Calculated properties

[r2SCAN+U] AlV(BO3)2 (R-3, rhombohedral) (remark: the magnetic order is undecided): largest atom-resolved magnetic moment = 1.60 μB, μ_0M_s = 0.28 T, magnetic energy difference ΔE = E_other − EFM (lowest-energy other order) = 0.0 meV per magnetic atom